1. La2Co3Cu3 [Pmmm], +1.2% biaxial strain in the (001) plane: DFT-LDA (remark: doubtful) strain perpendicular to the (001) plane -1.321 %
2. CdMg4O5 [I-4m2], +1.6% biaxial strain in the (001) plane: r²SCAN strain perpendicular to the (001) plane -2.586 %
3. SnGePb$_6$ [P$\bar{4}$2m, No. 111], -0.75% biaxial strain in the (001) plane: r²SCAN strain perpendicular to the (001) plane 0.881 %
4. Sn$_3$Ge [P$\bar{4}$m2, No. 115], -1.6% biaxial strain in the (001) plane: GGA-PBE strain perpendicular to the (001) plane 1.471 %
5. Na$_4$Br$_3$Cl [Pm$\bar{3}$m, No. 221], -1% biaxial strain in the (001) plane: r²SCAN (remark: doubtful) strain perpendicular to the (001) plane 0.208 %
6. LiCuIn$_2$Se$_4$ [I$\bar{4}$, No. 82], -3.6% biaxial strain in the (001) plane: GGA-PBE strain perpendicular to the (001) plane 4.149 %
7. Sr2HfRuO6 [P4/mbm], +1% biaxial strain in the (001) plane: r²SCAN strain perpendicular to the (001) plane -0.562 %
8. Zr$_2$FeBiTe$_2$ [P$\bar{4}$m2, No. 115], +1.5% biaxial strain in the (001) plane: GGA-PBEsol strain perpendicular to the (001) plane -1.354 %
9. BaSrNbTiO$_6$ [P4mm, No. 99], -2.4% biaxial strain in the (001) plane: GGA-PBEsol strain perpendicular to the (001) plane 1.516 %
10. Zn$_4$ZrP$_2$As$_2$ [P4/mmm, No. 123], -1% biaxial strain in the (001) plane: GGA-PBEsol strain perpendicular to the (001) plane 0.590 %
11. CoAgCu$_6$ [P4/mmm, No. 123], -3% biaxial strain in the (001) plane: GGA-PBE (remark: doubtful) strain perpendicular to the (001) plane 4.224 %
12. Cs$_2$BrI [P4/mmm, No. 123], -1% biaxial strain in the (001) plane: GGA-PBE strain perpendicular to the (001) plane 0.402 %
13. Pd$_4$Se [P$\bar{4}$2$_1$c, No. 114], +0.5% biaxial strain in the (001) plane: r²SCAN strain perpendicular to the (001) plane -0.672 %
14. MgZnO$_2$ [P$\bar{4}$m2, No. 115], +1% biaxial strain in the (001) plane: GGA-PBE strain perpendicular to the (001) plane -1.545 %
15. aluminum arsenate [I$\bar{4}$, No. 82], +0.8% biaxial strain in the (001) plane: GGA-PBEsol strain perpendicular to the (001) plane -0.584 %
16. Ni$_6$InAs [P4/mmm, No. 123], -0.5% biaxial strain in the (001) plane: GGA-PBE strain perpendicular to the (001) plane 0.576 %
17. MnRuPt$_3$Ni$_3$ [P4mm, No. 99], +1% biaxial strain in the (001) plane: GGA-PBE strain perpendicular to the (001) plane -1.224 %
18. TaNbCo$_6$ [P4/mmm, No. 123], +1.6% biaxial strain in the (001) plane: GGA-PBEsol strain perpendicular to the (001) plane -1.514 %
19. TiMoN [I$\bar{4}$m2, No. 119], -1.6% biaxial strain in the (001) plane: r²SCAN strain perpendicular to the (001) plane 1.622 %
20. InGa$_2$As$_3$ [I$\bar{4}$m2, No. 119], +1.2% biaxial strain in the (001) plane: GGA-PBEsol strain perpendicular to the (001) plane -1.224 %
21. Ba$_4$HfZrTi$_2$O$_{12}$ [I4/mmm, No. 139], +0.5% biaxial strain in the (001) plane: GGA-PBEsol strain perpendicular to the (001) plane -0.296 %
22. MgV$_2$O$_4$ [I4$_1$/amd, No. 141], +0.5% biaxial strain in the (001) plane: GGA-PBEsol strain perpendicular to the (001) plane -0.634 %
23. BST50 [P4mm, No. 99], +1.5% biaxial strain in the (001) plane: GGA-PBEsol strain perpendicular to the (001) plane -1.412 %
24. tetragonal Ruddlesden-Popper Sr$_3$Hf$_2$O$_7$, +0.8% biaxial strain in the (001) plane: r²SCAN strain perpendicular to the (001) plane -0.438 %